Computed values

r²SCAN run on CaSmAlO4 (space group I4mm, #107) finished: density = 5.81 g/cm³, energy above competing phases = 7 meV/atom
r²SCAN run on Zn2VN3 (space group Cmc21) finished: shear modulus = 67 GPa, Young's modulus = 178 GPa
r2SCAN+U run on β-Mn2V2O7 (space group C2/m) finished: shear modulus = 34 GPa, Young's modulus = 92 GPa
r2SCAN+rVV10 run on Lu3Pd2Ga9 (space group Immm, #71) finished: volume = 17.1 Å³/atom